r²SCAN run on Ca₂RuO₆ [P4₂/mnm] finished: formation energy = -1.8 eV per atom
r²SCAN run on LiCuAl2S4 [I-4] finished: volume = 19 Å³ per atom
r²SCAN run on YZrP₂ [P4/mmm], point defect Heᵢ finished: change of the cell's net moment with one He atom added = 0.00 μB
r²SCAN run on HoBeSi [P6₃/mmc] finished: formation energy = -0.7 eV per atom
r²SCAN run on KTiON [Pbca] finished: shear modulus = 30 GPa, Young's modulus = 78 GPa
r²SCAN run on cesium nitrite [P3₁21] finished: shear modulus = 3 GPa, Young's modulus = 7 GPa
r²SCAN run on BiIrMo₃O₁₂(001) surface [P2₁/c], on: cation finished: adsorption energy of H2O on a metal or metalloid ion = -1.67 eV, adsorption energy of NH3 on a metal or metalloid ion = -2.58 eV, adsorption energy of H2O on a metal or metalloid ion less that of NH3 = 0.91 eV
r²SCAN run on Sr₁₆UTa₆TcO₂₄N₈ [P1] finished: largest atomic moment = 1.55 μB, lead of parallel spins over the best other order = -34 meV per magnetic atom
r2SCAN+rVV10 run on Ra₂Ga₂Se₅ [Pbca] finished: magnetic moment = 0.0 μB per atom
r2SCAN+rVV10 run on tantalum carbosulfide [P6₃mc] finished: shear modulus = 48 GPa, Young's modulus = 118 GPa
r2SCAN+U run on NiGeO3 [R-3] finished: density = 6.18 g/cm³, energy above competing phases = 25 meV/atom
HSE06 run on TlBa₂SbO₆ [C2/m] finished: calculated band gap = 1.5 eV